Within r²SCAN, a Ga atom (bonded to 4 O; 4.00 Å from the defect) at an O vacancy holding one H (charge -1; as H on metal; the missing O was bonded to 2 In and 1 Ga; nearest metals Ga at 1.5 Å, In at 1.8 Å, In at 2.3 Å, Zn at 3.1 Å and Zn at 3.2 Å) in a-InGaZnO4 obtained at a quenching rate of 3 K ps⁻¹ (remark: not checked against measurements; a learned potential made the glass; it may ionize in a larger cell; metals trap two of the electrons, and in HSE06 such forms are almost never as stable as charge +1; without the cell's charged background, about 0.2 eV higher per unit of positive charge; with the core hole its sign may differ) is found to have an initial-state Ga 1s binding-energy shift (relative to its element's mean in the defect-free film) of -0.41 eV and an initial-state Ga 1s binding-energy shift (relative to the same atom without the defect) of -0.08 eV.